Simulation summary

Q: What does r2SCAN with HSE06 band edges give for substitutional Pt on the Zr site in ZrO2 (zirconia) in No. 29 (remark: the carriers may be the host's own; a charge may not be stable)?
A: The highest stable charge is 2 e.

Q: What does dielectric-dependent range-separated hybrid r2SCAN give for substitutional defect F_S in an unsupported 2H-WS2 sheet one monolayer thick?
A: The highest stable charge is 1 e and the lowest stable charge is -1 e.

Q: What does hybrid DFT (HSE06) give for an interstitial Cr atom in cubic indium phosphide in No. 216 (remark: a lower state may be missing; a charge may not be stable; a further charge may be stable; this method missed its lab check)?
A: The highest stable charge is 2 e.

Q: What does DD-RSH-CAM give for an interstitial P atom in t-tellurium (remark: a lower state may be missing; a further charge may be stable; this method missed its lab check)?
A: The highest stable charge is 1 e and the lowest stable charge is -1 e.

Q: What does r2SCAN with HSE06 band edges give for Hf on C's site in C in Fd-3m?
A: The highest stable charge is 1 e and the lowest stable charge is -1 e.

Q: What does hybrid DFT (HSE06) give for substitutional Nb on the Ti site in anatase titanium dioxide in No. 141 (remark: a further charge may be stable; this method missed its lab check)?
A: The highest stable charge is 1 e and the lowest stable charge is 0.00 e.

Q: What does r2SCAN+rVV10 with HSE06 band edges give for substitutional Zr on the Cd site in wurtzite cadmium sulfide (remark: a further charge may be stable)?
A: The highest stable charge is 2 e and the lowest stable charge is 0.00 e.

Q: What does r2SCAN with HSE06 band edges give for an interstitial Al atom in zircon-type hafnium silicate (remark: a lower state may be missing)?
A: The highest stable charge is 3 e.

Q: What does r2SCAN with HSE06 band edges give for substitutional Pd on the Si site in 4H-silicon carbide (2b site, CN = 4 (C), d_avg = 1.89 Å)?
A: The highest stable charge is 2 e and the lowest stable charge is -2 e.

Q: What does DD-RSH-CAM give for substitutional F on the O site in α-tin monoxide in No. 129 (remark: this method missed its lab check)?
A: The highest stable charge is 1 e and the lowest stable charge is 0.00 e.

Task: estimate the DD-RSH-CAM result for interstitial Ti in CaF2 in Fm-3m (remark: a lower state may be missing; the guest may have taken a host atom's site; a further charge may be stable; this method missed its lab check).
Answer: highest stable charge 4 e

Task: estimate the DD-RSH-CAM result for substitutional In on the Mo site in 2H-molybdenum disulfide (remark: a lower state may be missing; this method missed its lab check).
Answer: highest stable charge 0.00 e